First-principles data

BiRuSe in P21/c, #14 by r²SCAN → E_form -0.3 eV/atom
Sr2Fe4GeAs3 in Pmn21, #31 by r²SCAN → E_form -0.5 eV/atom
Rb3Li3Zn3TeS5 in Imm2, #44 by r²SCAN+rVV10 → E_form -1.3 eV/atom
Ba10Ag9Te15 in Cm, #8 by r²SCAN → E_form -1.3 eV/atom
Zr24N31 in Pm, #6 by r²SCAN → E_form -1.8 eV/atom
LiPt2Ge in I4/mcm by r²SCAN → E_form -0.5 eV/atom
FeNiSn in F-43m by r²SCAN → E_form 0.0 eV/atom
Ti3Pd2AuBN2 in P2/m, #10 by r²SCAN → E_form -1.1 eV/atom
GaSbO4 in P21212 by r²SCAN+rVV10 → E_form -1.9 eV/atom
CaSn(PO4)2 in C2/m, #12 by r²SCAN → E_form -2.6 eV/atom
TiMo2B4 in Immm by r²SCAN → E_form -0.8 eV/atom
La2Pt2SiAs in Imm2, #44 by r²SCAN → E_form -1.4 eV/atom
BaPtZn in P63/mmc, #194 by r²SCAN → E_form -0.7 eV/atom
TiTaS in P4/nmm, #129 by r²SCAN → E_form -1.0 eV/atom
Al3TaN4 in P3m1, #156 by r²SCAN → E_form -1.4 eV/atom
CdZnSi2P4 in Pc by r²SCAN → E_form -0.3 eV/atom